Calculated properties

formula, symmetry, functional, remark, excess enthalpy over a mechanical mixture of R-3 Ag2MgC2O6 and R-3 Li2MgC2O6 [meV atom⁻¹]
Li3AgMg2C4O12, "P1, #1", DFT (PBE), doubtful: it includes the strain energy of another functional's geometry, 17.99